* tetragonal Sr2Pd2Ag in #127: DFT (PBEsol) shear modulus (Hill average) 18.45 GPa, Young's modulus (Hill average) 49.83 GPa, elastic constant C11 71.42 GPa, elastic constant C12 49.13 GPa, elastic constant C13 41.96 GPa, elastic constant C33 91.50 GPa
* monoclinic CsKAcBiTe4 in #10: HSE06 hybrid DFT hole mass (harmonic mean over directions) 0.545 m_e, energy of mixing from K2AcBiTe4 and Cs2AcBiTe4 in the P2/m structure 22.49 meV/atom
* Y2RhSi2 in P4/mbm, (100) surface, 9.7 Å film: DFT (PBEsol) calculated band gap 0.0 eV
* BaNi2Si, (100) film, ~10 Å thick, outermost Ba replaced by Sr: HISS+SOC density of states within about 0.2 eV of the Fermi level 0.309 states/eV per atom
* tetragonal TiZnIn2 in #123, gallium-for-zinc substitution (Ga_Zn), 1 out of 8: r2SCAN meta-GGA substitution energy 0.2 eV
* In2AuCoSb2, (11-20) film, thickness ≈ 9 Å, indices referred to the ordered cell, Ag substituted for the outermost In: HSE06 hybrid DFT (remark: doubtful) work function 4.6 eV
* Tl2HgSnTe4 in I-42m, (100) surface, 12.6 Å film: HISS+SOC electron affinity 4.6 eV
* triclinic Ni2PdSn4 in #1: DFT (PBEsol) formation energy -0.4 eV/atom
* CaLa2ZrO6 in R-3, (11-20) surface, 6.0 Å film: HISS+SOC ionization potential 6.6 eV
* (101) tetragonal TaNi4Al5 surface in #123, 11.2 Å thick film: DFT (PBEsol) surface energy 2.5 J/m2
* trigonal Hf3S2SeTe3 in #157, sheet, N = 2 layers: r2SCAN+D3(BJ) cleavage energy 0.3 J/m2
* orthorhombic Rh7Pt in #71: DFT (PBEsol) volume 14 Å³/atom